1. amorphous oxide with a metal composition of In:Ga:Zn = 3:2:1, nearest metal to an H on metal at an O vacancy holding one H (charge +1): LAK on r²SCAN geometries (remark: such values missed their lab check; a learned potential made the glass; some sites include a lasting rearrangement of the glass) absolute ⁷¹Ga C_Q (mean of 13 sites where that metal is Ga) 17.3 MHz, smallest magnitude of the ⁷¹Ga quadrupole coupling constant C_Q over 13 sites where the metal is Ga 9.1 MHz, largest magnitude of the ⁷¹Ga quadrupole coupling constant C_Q over 13 sites where the metal is Ga 29.7 MHz, standard deviation (1σ) of the magnitude of the ⁷¹Ga quadrupolar coupling constant C_Q over 13 sites where that atom is Ga 6.6 MHz, mean ⁷¹Ga quadrupolar coupling strength C_Q (magnitude) over 7 sites bonded to 3 O and 1 H 19.7 MHz, mean ⁷¹Ga quadrupolar coupling strength C_Q (magnitude) over 6 sites bonded to 4 O and 1 H 14.6 MHz